Task: estimate the rev-vdW-DF2 result for MoO<sub>2</sub>Cl<sub>2</sub> surface species on a Mo<sub>3</sub>Si(110) slab with silicon termination.
Answer: Mo-O bond length within the adsorbate 2.06 Å